Task: estimate the r²SCAN+rVV10 result for the removal of one surface atom as AuBr(g) on Br-covered Au(100) at a coverage of 5.9 Br atoms/nm², starting from the clean surface (lateral cell area of 1.34 nm²) (remark: not checked against measurements; an upper bound).
Answer: removal energy at the easiest site found, with any ligands taken from the surface 3.70 eV

Task: estimate the r²SCAN with semicore states result for an O atom (bonded to 2 In and 2 Ga at 1.92 to 2.19 Å) in amorphous In-Ga-Zn-O (In:Ga:Zn = 2:1:1) (pristine, quenched model 2) (remark: such values missed their lab check; a learned potential made the glass).
Answer: oxygen-17 quadrupolar coupling C_Q -2.52 MHz

Task: estimate the r²SCAN+rVV10 result for NiCp2 adsorbed on Si(100)-(2×1), with one H on each dimer atom (adsorbed as the whole molecule, 0.85 per square nanometre) (remark: at best metastable, as a reacted form is lower in r2SCAN+rVV10).
Answer: shortest nonbonded Ni···H distance between adsorbate Ni and surface H 3.27 angstrom

Q: What does harmonic transition-state theory on RPBE//rev-vdW-DF2 give for the decomposition of surface-bound Ru(C2H5)F4 to surface-bound RuF4 and C2H5 on aluminum-terminated RuAl(100) (remark: only an estimate, as no saddle converged)?
A: The log10 of the forward rate constant in s⁻¹ at 200 °C is -4.1, the log10 of the forward rate constant in s⁻¹ at 300 °C is -1.0, the log10 of the forward rate constant in s⁻¹ at 400 °C is 1.3 and the log10 kb (s⁻¹ per site, unit coverages) at 300 °C is -2.9.

Task: estimate the RPBE-D3//r²SCAN+rVV10 result for AlEt3 adsorbed on bare Cu2O(111) (adsorbed as the whole molecule, 0.81 per square nanometre) (remark: not checked against measurements; distant slab atoms move, so it may depend on the cell's size; counts from the monomer, though the vapour can be largely dimers; the surface is metastable, as it has a lower form; at best metastable, as a reacted form is lower in r2SCAN+rVV10).
Answer: electronic adsorption energy ΔE_ads, exothermic negative -2.91 eV

Task: estimate the r²SCAN ΔSCF on r²SCAN+rVV10 geometries result for a C atom (in C2H5; bonded to 3 H and C) of reacted InEt3 (split into C4H10In (on O) and C2H5 (on In)) on bare a-InGaZnO4 (adsorbed at a surface density of 0.86 × 10¹⁴ per cm²) (remark: not checked against measurements; one small patch, and a learned potential made the glass; other products may be lower).
Answer: core-level C 1s binding-energy shift (relative to C bonded to 3 H and C in gaseous InEt3) 0.58 eV, initial-state part of the C 1s shift (relative to C bonded to 3 H and C in gaseous InEt3) 1.83 eV and final-state (screening) part of the C 1s shift (relative to C bonded to 3 H and C in gaseous InEt3) -1.25 eV

Task: estimate the HISS result for the point defect Co_i in m-HfO2 (N↑ − N↓ equivalent to 1 μB at q = +2 and 2 μB at q = +1) (remark: a lower electronic state was found; such values missed their lab check).
Answer: photoluminescence linewidth at 0 K for recombination of a conduction-band electron with the defect in charge state +2 0.65 eV

Task: estimate the rev-vdW-DF2//r²SCAN+rVV10 result for BrF3 on the (101) face of low-cristobalite SiO2 bearing 4.9 single silanol groups per nm² (adsorbed as the whole molecule, 0.61 per square nanometre) (remark: the same calculation in r2SCAN+rVV10 missed its lab check).
Answer: electronic adsorption energy ΔE_ads, exothermic negative -0.86 eV